DFT results

amorphous InGaZnO$_{4}$ (a-InGaZnO$_{4}$), Ga atom (bonded to 4 O; 3.30 Å from the defect) at an O vacancy (charge +2; the missing O was bonded to 2 In and 2 Zn; nearest metals Zn at 2.0 Å, In at 2.2 Å, In at 2.5 Å, Zn at 2.6 Å and Ga at 3.1 Å)
functional: r2SCAN meta-GGA
remark: such values missed their lab check; a learned potential made the glass; includes a lasting rearrangement of the glass
nuclear quadrupole coupling constant C_Q of ⁷¹Ga: -14.0 MHz
quadrupolar asymmetry parameter η$_{Q}$: 0.48

amorphous Ga$_{2}$O$_{3}$ (a-Ga$_{2}$O$_{3}$), Ga atom (bonded to 4 O; 2.57 Å from the defect) at interstitial H (charge -1; as a hydroxyl; nearest metals Ga at 2.5 Å, Ga at 2.6 Å, Ga at 2.6 Å, Ga at 2.7 Å and Ga at 3.0 Å)
functional: HSE06 on r2SCAN geometries
remark: such values missed their lab check; a learned potential made the glass; metals trap two of the electrons, and in HSE06 such forms are almost never as stable as charge +1
nuclear quadrupole coupling constant C_Q of ⁷¹Ga: 17.6 MHz